| Formula | Space group | System | Functional | E_vac − E_F [eV] |
|---|---|---|---|---|
| plutonium sesquicarbide (Pu2C3) | I-43d | (100) face, a half-occupied layer of C termination above Pu2C | r2SCAN | 2.7 |